DFT results

We ran LDA on NiPtGe2 (Pmn2_1) and found that its lattice constant a is 3.566 Å, its lattice constant b is 5.461 Å, its lattice constant c is 5.912 Å, its density is 11.51 g/cm³, its mean distance to the nearest neighbour is 2.395 Å and its shortest distance between two atoms is 2.386 Å.
When the (110) surface of Na3Cl2Br (I4/mmm) (11.4 Å film) is calculated with PBE0@PBE, the theoretical band gap is 6.66 eV.
We ran PBE on a neutral As vacancy (site 2 of 3) in Al6PAs3Sb2 (Cm) (36-atom cell) (remark: doubtful: the moment doesn't fit the electron count, so bands are partly filled on this k-mesh) and found that its net spin moment of the cell is 0.845 μB and its largest spin moment on one atom is 0.042 μB.
When CuZr2 (I4/mmm) is calculated with PBEsol, the density of states within about 0.4 eV of the Fermi level is 0.702 states/eV per atom.
We ran LDA on a sheet of NiPS3 (C2/m) (1 layer) (remark: not the ground state; doubtful: it includes the strain energy of another functional's geometry) and found that its energy of formation is -0.30 eV per atom.
We ran r2SCAN on AlGa3N4 (P1) and found that its lattice constant a is 3.167 Å, its lattice constant b is 5.483 Å, its lattice constant c is 6.042 Å, its density is 5.429 g/cm³, its mean distance to the nearest neighbour is 1.919 Å and its mean distance from Al to its 4 nearest neighbours is 1.900 Å.
We ran PBE on Li2LaAl (Fm-3m) and found that its lattice constant a is 6.983 Å.
When CuCo (P-3m1) is calculated with MACE-MPA-0 (machine-learned potential), the shear modulus (Hill average) is 63.03 GPa, the Young's modulus (Hill average) is 167.0 GPa, the elastic constant C11 is 261.7 GPa, the elastic constant C12 is 136.2 GPa, the elastic constant C13 is 87.25 GPa and the elastic constant C33 is 284.8 GPa.
When a Zn substitutional on Al (ZnAl) in B2 AlCo (Pm-3m) (12.5% Zn substitution) is calculated with PBE, the lattice constant a is 2.854 Å, the mean distance from the doped site to its 8 nearest neighbours is 2.484 Å and the change in volume per atom is 0.171 %.
When the (11-20) face of GaCuAsBr (R3m) (film thickness 4.1 Å) is calculated with PBE, the mean distance to the nearest neighbour is 2.364 Å, the distance between the film's outermost nuclei is 2.867 Å and the shortest distance between two atoms is 2.314 Å.
We ran HSE06 on the (110) face of NaH (Fm-3m) (film thickness 8.5 Å) and found that its electron affinity is 1.15 eV.
We ran PBEsol on CuBa2O3 (Immm) and found that its energy of formation is -2.04 eV per atom.
We ran rev-vdW-DF2 on AlIn2P2Sb (I4mm) and found that its density of states within about 0.2 eV of the Fermi level is 0.349 states/eV per atom.
We ran PBEsol on a Ge substitutional on N (GeN) (site 1 of 2) in beta-Si3N4 (P6_3/m) (site fraction 1/16) (remark: doubtful) and found that its net spin moment of the cell is 0.333 μB and its largest spin moment on one atom is 0.034 μB.
When a neutral missing C atom (Va(C)) (next to 2 Ta and 4 V) in VTa2C3 (I4/mmm) (30-atom cell, chemical potentials of the pure elements) is calculated with PBEsol, the defect formation energy is -0.20 eV.
We ran LDA on Zr2Zn4SiGeN8 (P1) and found that its mean electron mass is 0.38 electron masses.